First-principles data

In4SbAs3 in P-43m; r2SCAN+rVV10; reflectivity at 450 nm 36 %; reflectivity at 550 nm 38 %; reflectivity at 633 nm 41 %; reflectivity at 650 nm 41 %
RhMn5 in Cmmm; r²SCAN; reflectivity at 450 nm 53 %; reflectivity at 550 nm 54 %; reflectivity at 633 nm 54 %; reflectivity at 650 nm 54 %
CuAgZn in C2/m; r²SCAN; reflectivity at 450 nm 49 %; reflectivity at 550 nm 80 %; reflectivity at 633 nm 93 %; reflectivity at 650 nm 93 %
Zr2AgS4 in Fd-3m; r²SCAN; reflectivity at 450 nm 32 %; reflectivity at 550 nm 32 %; reflectivity at 633 nm 25 %; reflectivity at 650 nm 24 %
Ti4NbRh3 in P4/mmm; r²SCAN; reflectivity at 450 nm 48 %; reflectivity at 550 nm 50 %; reflectivity at 633 nm 52 %; reflectivity at 650 nm 54 %
Ta2Eu3N6 in I4/mmm; r²SCAN; reflectivity at 450 nm 26 %; reflectivity at 550 nm 29 %; reflectivity at 633 nm 27 %; reflectivity at 650 nm 26 %
Zn3PtNi2Hf3 in P-62m; r²SCAN; reflectivity at 450 nm 56 %; reflectivity at 550 nm 56 %; reflectivity at 633 nm 46 %; reflectivity at 650 nm 43 %
TiRuAs in P-62m; r²SCAN; reflectivity at 450 nm 52 %; reflectivity at 550 nm 56 %; reflectivity at 633 nm 55 %; reflectivity at 650 nm 55 %
MgTm2Ge2 in P4/mbm; r²SCAN; reflectivity at 450 nm 48 %; reflectivity at 550 nm 50 %; reflectivity at 633 nm 48 %; reflectivity at 650 nm 47 %
CrBiS2 in R-3m; r²SCAN; reflectivity at 450 nm 41 %; reflectivity at 550 nm 42 %; reflectivity at 633 nm 39 %; reflectivity at 650 nm 38 %
La2Pd5 in Cccm; r²SCAN; reflectivity at 450 nm 48 %; reflectivity at 550 nm 43 %; reflectivity at 633 nm 44 %; reflectivity at 650 nm 44 %
ZnCuZr in Immm; r²SCAN; reflectivity at 450 nm 55 %; reflectivity at 550 nm 68 %; reflectivity at 633 nm 66 %; reflectivity at 650 nm 65 %